{"compound": "amorphous HfO2 on monolayer WSe2", "system": "model's 16 W atoms bonded to six Se in the monolayer WSe2 in a stack", "method": "PBEsol on HSE06+D3(BJ) geometries", "remark": "atoms' shifts narrowly missed their lab check; one small model of the interface", "mean initial-state W 4f binding-energy shift (relative to the mean line inside the monolayer WSe2) [eV]": 0.00, "lowest initial-state W 4f binding-energy shift (relative to the mean line inside the monolayer WSe2) [eV]": -0.08, "highest initial-state W 4f binding-energy shift (relative to the mean line inside the monolayer WSe2) [eV]": 0.09}
{"compound": "a-HfO2 with W(110) top and bottom electrodes", "system": "model's 2 W atoms bonded to ten W, one Hf and one O in the electrode in a stack", "method": "PBEsol on r2SCAN geometries", "remark": "atoms' shifts narrowly missed their lab check; one small model of the interface; the stack has a lower, rebuilt form", "mean initial-state W 4f binding energy shift relative to the electrode-interior average [eV]": 0.01, "W 4f ΔBE (initial state, min) vs. the electrode-interior average [eV]": -0.20, "upper end of the range of initial-state W 4f XPS shifts relative to the mean line within the electrode [eV]": 0.22}